Relaxed structures from a DFT study of N on As's site at the Ga core of the 30° Shockley partial in GaAs (F-43m)

They can include metastable forms and reference structures, such as a clean host or a free molecule. Learned potentials proposed many of the starting structures, and made any amorphous part.

The defect in the dipole's cell (As287Ga288N, charge -2), relaxed in r2SCAN:
576
Lattice="21.4436 -19.6645 0.9696 20.3312 19.6645 -0.8532 0 0 16.0337" pbc="T T T"
As 12.493 9.407 -0.368
Ga 28.734 10.233 -0.278
As 17.196 6.131 -0.191
Ga 19.516 6.94 -0.154
Ga 26.466 6.94 -0.192
As 19.492 9.395 -0.164
As 26.436 9.39 -0.201
Ga 14.826 10.218 -0.238
Ga 21.81 10.211 -0.154
As 14.852 12.682 -0.21
Ga 24.233 3.671 -0.097
As 24.16 6.123 -0.149
As 21.814 12.666 -0.117
Ga 17.185 13.49 -0.132
Ga 24.128 13.488 -0.14
As 24.157 15.941 -0.063
Ga 15.157 0.392 0.034
Ga 31.268 3.605 0.04
As 17.241 15.946 -0.045
Ga 19.574 16.775 -0.012
As 12.894 -0.437 0.063
Ga 26.865 -2.855 0.232
Ga 12.954 -2.892 0.265
As 31.63 -3.575 0.377
Ga 10.733 -6.253 0.476
Ga 31.62 -6.061 0.488
As 10.718 -3.847 0.477
As 8.402 -7.001 0.609
Ga 6.132 -2.876 0.746
Ga 33.953 -2.743 0.854
As 6.21 -0.412 0.937
Ga 3.952 0.417 0.983
As 41.188 -0.425 1.114
Ga 38.908 0.412 1.166
As 4.217 2.874 1.217
As 34.098 -0.265 1.257
Ga 6.588 3.665 1.291
As 6.638 6.134 1.377
Ga 8.984 6.926 1.546
Ga 34.123 3.646 1.571
As 34.462 6.108 1.552
Ga 11.327 10.257 1.608
As 11.414 2.794 1.673
N 32.194 3.049 1.739
As 13.686 6.123 1.712
Ga 29.923 7.009 1.671
As 29.898 9.44 1.702
Ga 13.729 3.658 1.784
As 27.636 6.132 1.796
Ga 16.012 6.942 1.798
As 15.999 9.403 1.779
As 22.967 9.39 1.847
Ga 18.326 10.214 1.837
Ga 25.277 10.207 1.812
As 25.27 12.654 1.847
As 30.14 -0.306 1.929
As 18.441 2.857 1.9
As 25.39 2.855 1.914
Ga 20.752 3.67 1.915
Ga 27.687 3.672 1.859
As 20.685 6.124 1.859
Ga 22.997 6.938 1.855
As 18.34 12.671 1.874
Ga 20.662 13.489 1.898
As 9.512 -0.613 1.951
As 23.221 -0.422 2.042
Ga 11.701 0.358 2.046
Ga 18.581 0.404 2.045
Ga 25.519 0.402 2.004
As 20.708 15.944 1.983
Ga 23.029 16.777 1.966
As 16.292 -0.418 2.073
As 18.701 -16.79 2.219
Ga 21.022 -15.958 2.186
As 21.043 -3.693 2.183
Ga 16.403 -2.87 2.199
Ga 23.354 -2.874 2.185
As 21.1 -13.503 2.258
Ga 16.452 -12.726 2.32
Ga 23.425 -12.683 2.268
As 16.478 -10.26 2.338
As 23.453 -10.223 2.291
Ga 18.791 -9.429 2.292
Ga 25.781 -9.404 2.335
As 18.783 -6.971 2.271
As 25.782 -6.94 2.303
Ga 14.159 -6.151 2.339
Ga 21.095 -6.148 2.254
As 14.113 -3.701 2.275
As 28.087 -3.634 2.277
Ga 30.415 -2.747 2.306
Ga 32.185 1.051 2.301
Ga 28.11 -6.103 2.371
As 30.448 -10.256 2.476
Ga 11.884 -9.438 2.462
As 11.871 -7.005 2.482
As 32.791 -6.927 2.526
Ga 9.555 -2.965 2.466
Ga 7.245 -6.194 2.634
Ga 35.127 -6.124 2.741
As 7.255 -3.758 2.703
As 35.171 -3.656 2.823
Ga 37.534 -2.882 2.934
Ga 7.532 0.381 2.936
As 2.813 -0.422 2.977
Ga 0.534 0.416 3.037
As 37.755 -0.429 3.147
Ga 35.471 0.371 3.232
As 7.783 2.83 3.301
As 35.502 2.855 3.441
Ga 31.251 3.761 3.432
Ga 10.163 3.587 3.601
As 10.161 6.077 3.583
As 31.083 6.194 3.629
Ga 33.379 7.005 3.56
As 12.493 9.41 3.641
Ga 12.49 6.931 3.689
Ga 28.745 10.225 3.731
As 14.934 2.848 3.83
As 28.936 2.873 3.794
As 17.193 6.127 3.819
Ga 26.473 6.949 3.799
As 19.492 9.394 3.843
As 26.439 9.398 3.805
Ga 14.823 10.231 3.767
As 14.84 12.699 3.793
Ga 28.926 0.401 3.933
As 21.927 2.854 3.931
Ga 17.252 3.67 3.883
Ga 24.23 3.671 3.912
As 24.167 6.125 3.856
Ga 19.514 6.939 3.856
Ga 21.811 10.211 3.855
As 21.818 12.666 3.891
Ga 17.177 13.494 3.879
Ga 24.134 13.489 3.869
As 24.172 15.943 3.944
As 26.646 -0.413 4.04
Ga 22.06 0.402 4.035
As 17.227 15.95 3.971
Ga 19.559 16.778 4
As 12.807 -0.441 4.109
As 19.766 -0.416 4.052
Ga 15.097 0.396 4.056
As 22.166 -16.785 4.18
Ga 17.496 -15.965 4.205
Ga 24.507 -15.961 4.195
As 17.576 -3.69 4.205
As 24.541 -3.687 4.211
Ga 19.875 -2.868 4.175
Ga 26.859 -2.855 4.243
As 17.62 -13.512 4.305
As 24.581 -13.501 4.273
Ga 19.937 -12.691 4.267
Ga 26.919 -12.693 4.339
As 19.961 -10.233 4.292
Ga 15.349 -9.409 4.349
Ga 22.28 -9.413 4.289
As 15.328 -6.962 4.333
As 22.27 -6.957 4.266
Ga 17.629 -6.141 4.273
Ga 24.59 -6.141 4.29
Ga 12.944 -2.89 4.278
As 13.05 -10.232 4.443
As 26.95 -10.226 4.352
As 29.298 -6.928 4.401
As 31.66 -3.578 4.385
Ga 29.284 -9.407 4.454
Ga 10.702 -6.171 4.488
Ga 31.626 -6.063 4.49
As 10.665 -3.727 4.493
As 8.4 -6.999 4.62
Ga 6.161 -2.9 4.75
Ga 34.027 -2.839 4.849
Ga 32.262 0.755 4.808
As 6.306 -0.436 4.904
Ga 4.023 0.41 4.971
As 41.134 -0.42 5.137
As 34.33 -0.422 5.248
Ga 38.842 0.413 5.202
As 4.23 2.871 5.218
Ga 6.594 3.669 5.293
As 6.64 6.136 5.38
Ga 34.511 3.764 5.512
As 34.536 6.202 5.547
As 32.218 3.053 5.593
Ga 8.986 6.924 5.554
Ga 11.325 10.257 5.617
As 11.394 2.797 5.681
As 13.681 6.117 5.723
Ga 29.933 6.951 5.685
As 29.91 9.4 5.705
Ga 13.722 3.649 5.798
Ga 27.74 3.688 5.801
As 27.633 6.135 5.794
Ga 16.008 6.94 5.805
As 15.997 9.402 5.783
Ga 18.326 10.211 5.844
Ga 25.279 10.202 5.822
As 30.264 -0.321 5.9
As 18.444 2.857 5.908
As 25.428 2.861 5.902
Ga 20.754 3.67 5.924
As 20.688 6.124 5.867
Ga 23.001 6.937 5.86
As 22.968 9.388 5.855
As 25.269 12.65 5.859
As 18.342 12.667 5.878
Ga 20.665 13.488 5.903
Ga 18.593 0.405 6.037
Ga 25.504 0.408 6.034
As 20.712 15.943 5.983
Ga 23.033 16.779 5.969
As 16.308 -0.42 6.056
As 23.213 -0.417 6.062
Ga 11.589 0.361 6.086
As 18.656 -16.785 6.203
Ga 20.993 -15.962 6.183
As 21.048 -3.684 6.194
Ga 16.405 -2.873 6.2
Ga 23.358 -2.868 6.194
As 21.09 -13.505 6.264
Ga 16.5 -12.658 6.327
Ga 23.417 -12.684 6.276
As 16.508 -10.212 6.347
As 23.449 -10.224 6.298
Ga 18.815 -9.401 6.302
Ga 25.778 -9.408 6.343
As 18.794 -6.95 6.281
As 25.78 -6.945 6.31
Ga 14.162 -6.156 6.341
Ga 21.104 -6.136 6.263
As 14.116 -3.706 6.276
As 28.086 -3.645 6.279
Ga 30.412 -2.758 6.299
Ga 28.109 -6.111 6.377
As 30.448 -10.259 6.484
Ga 11.885 -9.445 6.456
As 11.872 -7.012 6.456
As 32.787 -6.929 6.537
Ga 7.244 -6.2 6.649
Ga 9.54 -2.973 6.561
As 7.242 -3.766 6.732
Ga 35.126 -6.141 6.77
As 35.166 -3.681 6.873
Ga 37.518 -2.877 6.956
As 9.572 -0.605 7.016
As 2.836 -0.419 6.954
Ga 0.555 0.416 7.016
Ga 7.393 0.392 6.968
As 37.67 -0.416 7.197
Ga 35.372 0.447 7.32
As 7.756 2.831 7.311
As 35.585 2.901 7.503
Ga 10.15 3.576 7.618
As 10.154 6.069 7.595
Ga 33.386 6.994 7.577
As 12.491 9.406 7.649
Ga 31.093 3.757 7.684
As 31.08 6.195 7.693
Ga 12.484 6.927 7.698
Ga 28.747 10.207 7.73
As 14.945 2.845 7.839
As 28.833 2.89 7.842
As 17.197 6.132 7.827
Ga 26.476 6.936 7.815
As 26.442 9.385 7.812
Ga 14.825 10.216 7.777
As 14.851 12.678 7.805
Ga 29.028 0.447 7.888
As 21.942 2.854 7.935
Ga 17.257 3.675 7.892
Ga 24.253 3.671 7.908
As 24.168 6.122 7.864
Ga 19.518 6.94 7.864
As 19.493 9.396 7.853
Ga 21.812 10.21 7.865
As 21.814 12.665 7.901
Ga 17.183 13.488 7.884
Ga 24.129 13.486 7.878
As 26.722 -0.403 8.021
Ga 22.044 0.401 8.049
As 17.242 15.943 7.97
As 24.157 15.939 7.955
Ga 19.573 16.775 8.004
As 12.894 -0.438 8.081
As 19.748 -0.414 8.066
Ga 15.157 0.392 8.051
As 22.161 -16.784 8.174
Ga 24.504 -15.963 8.192
As 17.569 -3.685 8.215
As 24.548 -3.681 8.218
Ga 19.871 -2.866 8.184
Ga 26.867 -2.852 8.244
Ga 17.563 -15.959 8.255
As 17.633 -13.501 8.316
As 24.579 -13.504 8.277
Ga 19.945 -12.683 8.28
Ga 26.919 -12.7 8.345
As 19.97 -10.226 8.302
Ga 22.286 -9.409 8.3
As 15.322 -6.958 8.345
As 22.275 -6.953 8.274
Ga 17.625 -6.136 8.283
Ga 24.595 -6.137 8.297
Ga 12.954 -2.893 8.282
As 26.948 -10.232 8.36
Ga 15.345 -9.406 8.362
As 29.293 -6.933 8.411
As 31.64 -3.578 8.398
As 13.042 -10.229 8.453
Ga 29.282 -9.41 8.461
Ga 10.735 -6.257 8.493
Ga 31.62 -6.062 8.501
As 10.718 -3.85 8.495
As 8.409 -7.02 8.621
Ga 6.132 -2.88 8.766
Ga 33.993 -2.801 8.875
As 6.209 -0.415 8.955
Ga 3.95 0.416 8.998
As 41.183 -0.425 9.126
Ga 38.9 0.412 9.177
As 4.207 2.874 9.231
As 34.146 -0.36 9.297
Ga 6.58 3.664 9.307
As 6.634 6.132 9.393
Ga 34.482 3.75 9.548
As 34.529 6.189 9.568
Ga 8.981 6.924 9.562
Ga 11.324 10.255 9.625
As 11.413 2.793 9.69
As 32.183 3.011 9.729
As 13.685 6.123 9.729
Ga 29.92 6.993 9.714
As 29.904 9.428 9.727
Ga 13.728 3.658 9.801
As 27.634 6.132 9.816
Ga 16.012 6.943 9.816
As 15.998 9.404 9.798
Ga 25.286 10.2 9.83
As 18.453 2.859 9.917
As 25.402 2.855 9.93
Ga 20.77 3.67 9.933
Ga 27.698 3.679 9.876
As 20.692 6.123 9.876
Ga 23.006 6.933 9.872
As 22.973 9.386 9.864
Ga 18.325 10.213 9.854
As 25.274 12.648 9.864
As 18.338 12.67 9.892
Ga 20.661 13.489 9.915
As 9.511 -0.616 9.971
As 30.05 -0.403 9.963
Ga 25.533 0.402 10.016
As 20.706 15.944 9.999
Ga 23.027 16.777 9.983
As 16.295 -0.416 10.09
As 23.232 -0.418 10.056
Ga 11.7 0.357 10.063
Ga 18.585 0.406 10.06
As 18.711 -16.79 10.235
Ga 21.027 -15.962 10.203
As 21.048 -3.684 10.199
Ga 16.405 -2.869 10.216
Ga 23.359 -2.87 10.2
As 21.099 -13.505 10.275
Ga 16.499 -12.667 10.337
Ga 23.422 -12.688 10.285
As 23.448 -10.229 10.308
Ga 18.813 -9.404 10.309
As 18.793 -6.952 10.287
As 25.768 -6.957 10.32
Ga 21.104 -6.137 10.27
As 14.114 -3.701 10.292
As 28.054 -3.676 10.293
Ga 30.374 -2.817 10.327
As 16.505 -10.218 10.355
Ga 25.774 -9.416 10.351
Ga 14.16 -6.15 10.357
Ga 28.093 -6.133 10.388
Ga 32.167 0.67 10.417
As 30.445 -10.259 10.492
Ga 11.889 -9.443 10.484
As 11.873 -7.009 10.5
As 32.789 -6.931 10.543
Ga 9.555 -2.969 10.483
Ga 7.253 -6.21 10.651
As 7.258 -3.77 10.719
Ga 35.131 -6.148 10.768
As 35.184 -3.691 10.855
Ga 37.54 -2.891 10.956
As 2.811 -0.422 10.992
Ga 7.53 0.381 10.952
Ga 0.532 0.417 11.051
As 37.774 -0.438 11.17
Ga 35.495 0.365 11.264
As 7.78 2.83 11.316
As 35.602 2.85 11.501
Ga 10.161 3.587 11.617
As 10.159 6.077 11.6
Ga 33.387 6.99 11.597
As 31.064 6.243 11.725
Ga 12.488 6.931 11.706
As 12.492 9.41 11.658
As 14.937 2.847 11.845
Ga 31.095 3.828 11.803
As 17.195 6.127 11.835
Ga 26.481 6.942 11.831
As 26.444 9.391 11.828
Ga 14.823 10.227 11.79
Ga 28.755 10.205 11.765
As 14.841 12.693 11.823
As 28.854 2.852 11.876
Ga 17.255 3.67 11.898
Ga 24.26 3.668 11.945
As 24.174 6.121 11.879
Ga 19.516 6.938 11.871
As 19.494 9.394 11.859
Ga 21.812 10.21 11.87
As 21.819 12.665 11.906
Ga 17.177 13.491 11.899
Ga 24.135 13.487 11.883
Ga 28.916 0.372 11.991
As 21.948 2.855 11.955
As 17.228 15.947 11.995
As 24.172 15.942 11.959
Ga 19.559 16.778 12.019
As 12.808 -0.442 12.126
As 19.77 -0.414 12.068
As 26.631 -0.425 12.066
Ga 15.098 0.395 12.072
Ga 22.066 0.402 12.051
As 22.158 -16.785 12.207
Ga 24.501 -15.963 12.215
As 17.577 -3.688 12.223
As 24.532 -3.694 12.229
Ga 19.877 -2.867 12.192
Ga 17.562 -15.967 12.263
As 17.634 -13.508 12.325
As 24.578 -13.504 12.292
Ga 19.945 -12.687 12.288
As 19.965 -10.23 12.311
Ga 22.282 -9.414 12.308
As 22.267 -6.959 12.284
Ga 17.631 -6.139 12.292
Ga 24.586 -6.147 12.308
Ga 12.944 -2.891 12.295
Ga 26.847 -2.868 12.261
Ga 26.917 -12.696 12.357
As 26.948 -10.23 12.369
Ga 15.35 -9.407 12.37
As 15.329 -6.96 12.352
As 29.295 -6.935 12.419
As 31.655 -3.583 12.406
As 13.052 -10.241 12.465
Ga 29.283 -9.411 12.472
Ga 10.703 -6.175 12.507
Ga 31.625 -6.065 12.509
As 10.665 -3.731 12.51
As 8.404 -7.013 12.642
Ga 6.161 -2.902 12.763
Ga 34.035 -2.846 12.866
As 6.305 -0.437 12.918
Ga 32.257 0.668 12.907
Ga 4.022 0.41 12.986
As 41.145 -0.421 13.156
Ga 38.858 0.415 13.223
As 4.231 2.871 13.236
As 34.372 -0.437 13.291
Ga 6.594 3.669 13.309
As 6.64 6.136 13.397
Ga 34.494 3.731 13.532
As 34.529 6.177 13.58
Ga 8.986 6.924 13.572
Ga 11.325 10.258 13.636
As 11.394 2.797 13.696
As 13.681 6.117 13.739
As 32.223 2.953 13.807
Ga 13.722 3.649 13.813
As 27.634 6.131 13.836
Ga 16.009 6.938 13.822
Ga 29.935 6.947 13.778
As 15.999 9.4 13.802
As 29.91 9.398 13.764
Ga 25.278 10.203 13.84
As 18.445 2.856 13.923
Ga 20.756 3.669 13.939
Ga 27.756 3.683 13.898
As 20.688 6.123 13.883
Ga 23 6.936 13.878
As 22.967 9.388 13.871
Ga 18.326 10.21 13.861
As 18.343 12.666 13.896
As 25.268 12.65 13.875
Ga 20.665 13.488 13.919
As 30.234 -0.353 13.962
As 25.438 2.859 13.963
As 20.714 15.943 14
Ga 23.035 16.779 13.985
As 16.308 -0.421 14.073
As 23.204 -0.42 14.082
Ga 11.59 0.362 14.102
Ga 18.594 0.404 14.052
Ga 25.493 0.404 14.059
Ga 20.998 -15.963 14.227
As 21.045 -3.687 14.212
Ga 16.405 -2.874 14.217
Ga 23.355 -2.871 14.214
As 18.666 -16.786 14.274
As 21.091 -13.506 14.288
Ga 16.492 -12.671 14.342
Ga 23.417 -12.686 14.297
As 23.447 -10.227 14.318
Ga 18.81 -9.407 14.319
As 18.79 -6.955 14.299
As 25.773 -6.952 14.328
Ga 21.1 -6.14 14.282
As 14.116 -3.708 14.294
As 28.07 -3.661 14.296
Ga 30.391 -2.781 14.319
As 16.503 -10.222 14.365
Ga 25.775 -9.412 14.362
Ga 14.162 -6.157 14.361
Ga 28.101 -6.122 14.393
As 30.448 -10.258 14.503
Ga 11.884 -9.448 14.477
As 11.872 -7.014 14.475
As 32.787 -6.927 14.557
Ga 9.54 -2.972 14.576
Ga 7.243 -6.198 14.663
As 7.242 -3.764 14.746
Ga 35.123 -6.131 14.796
As 35.158 -3.666 14.906
Ga 37.514 -2.874 14.976
As 9.572 -0.605 15.029
As 2.84 -0.419 14.972
Ga 0.561 0.416 15.036
Ga 7.393 0.393 14.982
As 37.695 -0.415 15.219
Ga 35.409 0.454 15.344
As 7.759 2.832 15.327
As 35.491 2.903 15.581
Ga 10.153 3.576 15.634
As 10.155 6.07 15.612
Ga 33.366 6.986 15.605
Ga 12.485 6.927 15.715
As 31.104 6.088 15.762
Ga 28.996 0.431 15.936
As 14.943 2.844 15.854
As 28.918 2.876 15.932
Ga 17.254 3.674 15.906
As 26.7 -0.41 16.046
As 21.927 2.852 15.957
As 19.742 -0.418 16.084
Ga 22.036 0.399 16.069
As 22.174 -16.786 16.204
Ga 24.513 -15.962 16.216
As 17.566 -3.69 16.233
As 24.546 -3.684 16.238
Ga 19.867 -2.871 16.203
Ga 17.498 -15.961 16.309
As 17.619 -13.509 16.336
As 24.583 -13.503 16.296
Ga 19.937 -12.689 16.301
As 19.962 -10.233 16.32
Ga 22.281 -9.413 16.319
As 22.272 -6.957 16.293
Ga 17.621 -6.143 16.302
Ga 24.593 -6.139 16.316
Ga 26.922 -12.698 16.364
As 26.95 -10.229 16.378
Ga 15.339 -9.417 16.379
As 15.318 -6.967 16.363
As 29.293 -6.929 16.428
As 13.037 -10.238 16.472
Ga 29.283 -9.407 16.48
